Calculated properties

compound, theory, AlAs–GaAs mixing energy (F-43m endmembers as reference) [meV atom⁻¹]
CuAu-ordered Al0.5Ga0.5As, MACE-MPA-0 (machine-learned potential), -2.031